First-principles data

ωB97M-V//ωB97X-D3(BJ) gives the ReO(OH)⁺ + O + 2e⁻ channel in electron ionization of gaseous ReO2(OH) (remark: not checked against measurements) a thermochemical onset at 0 K of 15.31 eV.
HSE06 predicts that Pt substituting for Si (Pt(Si)) in beta-Si3N4 (lowest formation energy configuration for each q) (remark: the supercell may bias an open shell's anisotropy; not checked against measurements) has a hydrostatic strain-induced shift in formation energy for charge state q = -1 at ΔV/V = -1.5%, with EF at the valence band maximum of 179 meV, a hydrostatic strain-induced shift in formation energy for charge state q = -1 at ΔV/V = +1.5%, with EF at the valence band maximum of -188 meV, an E_form(ε_biax = -2%) − E_form(ε_biax = 0), (001) plane, q = -1, EF = EV of 248 meV, an E_form(ε_biax = +2%) − E_form(ε_biax = 0), (001) plane, q = -1, EF = EV of -419 meV, a strain-induced shift in formation energy for the lowest-energy defect orientation, uniaxial stress along [100], -1% strain, q = -1, EF = E_VBM of -59 meV and a strain-induced shift in formation energy for the lowest-energy defect orientation, uniaxial stress along [100], +1% strain, q = -1, EF = E_VBM of -216 meV.
harmonic transition-state theory on optB88-vdW//rev-vdW-DF2 predicts that decomposition of adsorbed BH2N(CH3)2 to adsorbed N(CH3)2 and adsorbed BH2 on the Mo(110) surface (remark: the same calculation in rev-vdW-DF2 missed its lab check on barriers) has a log10 of the forward rate constant in s⁻¹ at 200 °C of 1.9, a log10 of the forward rate constant in s⁻¹ at 300 °C of 4.0, a log10 of the forward rate constant in s⁻¹ at 400 °C of 5.6, a log10(k_rev/s⁻¹) at 300 °C, per site at unit coverages of 5.2 and a log10 of the reactive sticking coefficient at 300 °C of 0.0.
optB88-vdW//rev-vdW-DF2 predicts that CH2 on Si-terminated NiSi2(111) (remark: the same calculation in rev-vdW-DF2 missed its lab check) has an E_f (vs. CH4(g), H2(g)) of 1.05 eV.
scalar-relativistic CCSD(T) gives the silicon–barium neutral-atom pair in isolation (lowest-energy electronic solution found, vs. two non-interacting atoms) (remark: not checked against measurements) an interaction energy ΔE_int at 0.6 Å of 847.6 eV, an interaction energy ΔE_int at 0.7 Å of 514.7 eV, an interaction energy ΔE_int at 0.8 Å of 326.3 eV, an interaction energy ΔE_int at 0.9 Å of 219.1 eV, an interaction energy ΔE_int at 1 Å of 153.7 eV and an interaction energy ΔE_int at 1.1 Å of 108.9 eV.
r²SCAN-D4//PBE0-D3(BJ) predicts that the gas-phase reaction SeH(OEt) → SeH(OH) + C2H4 (remark: not checked against measurements) has a reaction enthalpy ΔHr at T = 298 K of 75.3 kJ/mol.
r²SCAN predicts that an O atom (of a hydroxyl; neighbours Zn at 2.03 Å (which has 4 O), Ga at 2.08 Å (5 O), In at 2.51 Å (5 O); H at 0.978 Å; 0.98 Å from the defect) at interstitial H (charge -1; as a hydroxyl; nearest metals Zn at 2.4 Å, Ga at 2.5 Å, Zn at 2.6 Å, In at 2.8 Å and In at 3.0 Å) in amorphous oxide with a metal composition of In:Ga:Zn = 5:1:6 (remark: such values missed their lab check; a learned potential made the glass; it may ionize in a larger cell; metals trap two of the electrons, and in HSE06 such forms are almost never as stable as charge +1) has a nuclear quadrupole coupling constant C_Q of ¹⁷O of -6.18 MHz and an asymmetry ηQ of the quadrupole coupling tensor of 0.39.
LAK on r²SCAN geometries gives an In atom (bonded to 6 O; 3.40 Å from the defect) at interstitial H (charge -1; as H on metal; nearest metals In at 1.7 Å, Ga at 2.3 Å, In at 3.0 Å, Ga at 3.2 Å and Ga at 3.2 Å) in In-Ga-O in the amorphous phase (In:Ga at. ratio 3:1) (remark: such values missed their lab check, which had only other elements; a learned potential made the glass; the structure isn't a minimum in HSE06; usually not the lowest form at this charge; includes a lasting rearrangement of the glass) a ¹¹⁵In NQCC (C_Q) of 146 MHz.
r²SCAN predicts that the H–vacancy complex (H(i)–V(O)) in sinoite (Si2N2O) (charge -2, C1 symmetry, local vibrational mode: the only one, mainly a stretch of Si-H) has a harmonic wavenumber of 1823 cm⁻¹, a harmonic frequency with the defect's H replaced by D of 1307 cm⁻¹ and a wavenumber ν̃ in the harmonic approximation (Si-30 replacing one Si-28 atom 1.56 Å away from the defect's H) of 1822 cm⁻¹.
harmonic transition-state theory on r²SCAN+rVV10//rev-vdW-DF2 gives the surface reaction NH3* + O* ⟶ NH2* + OH* on the W(110) slab (remark: the same calculation in rev-vdW-DF2 missed its lab check on barriers) a log10(k_rev/s⁻¹) at 300 °C, per site at unit coverages of 8.3.
rev-vdW-DF2 predicts that adsorbed CH3CH2CH2CH3 on Al/Ir-terminated IrAl(110) has a ΔZPE_ads of -0.03 eV, a net atoms-in-molecules (AIM) charge of the adsorbate of -0.02 e, a work function change upon adsorption at one adsorbate per 1.02 nm² of -0.40 eV and a highest adsorbate normal-mode frequency (harmonic approximation) of 3002 cm⁻¹.
PBEsol predicts that zb-GaN:Sb with Sb on 4.17% of cation sites (zero external stress, random alloy modelled by one Ga46Sb2N48 SQS) (remark: the same calculation in HSE06 missed its lab check) has a calculated electronic band gap (counting any defect levels) of 0.3 eV.